When a selenium-on-oxygen substitution in m-zirconium(IV) oxide (on the O site with 3 Zr neighbours at a mean 2.09 Å, net spin 0 μB at charge +8 and 1 μB at charge +7) is calculated with DFT (r2SCAN) (remark: it has rearranged away from the named sites; one charge is never the lowest (negative U); an unsure charge correction; the host also self-traps holes; such energies were too low in their lab check), the vertical excitation energy from the VBM to the defect level, initial charge state +8 is 2.09 eV.